{"compound": "SiO₂ layer on the (110) surface of silicon", "system": "Si atom (bonded to 3 Si at 2.29 to 2.33 Å; 0.0 Å from the defect's centre; 0.9 Å into the Si from the interface) at a Si dangling bond (backed by three Si, a centre of the Pb family) (charge 0; spin moment 1 μB; 0.9 Å into the Si from the interface) in a stack", "method": "HSE06", "remark": "one small model of the interface", "intrinsic-atomic-orbital (IAO) charge of Si (ground state) [e]": -0.12}